Computed values

CaCdAsF (P4/nmm) / HSE06 hybrid DFT (remark: or more) / hole mass in HSE06, in the heaviest direction: 50 mₑ
ScSi contact to Cd2SeTe(001) / r2SCAN with HSE06 band edges (remark: this method failed a lab check: a barrier's change between two contacts on one III–V crystal; this method failed a lab check: a barrier's change between two nitrides or other such compounds on Si or Ge) / electron barrier: -0.201 eV / hole barrier: 1.30 eV
Co3Si5Sb (P-3m1) / r2SCAN meta-GGA / volume: 14 Å³ per atom
P21/m MoTe2(001) on R-3c AlF3(11-20) / r2SCAN+rVV10 (remark: this method failed a lab check: work of separation) / work of separation: 0.183 J/m²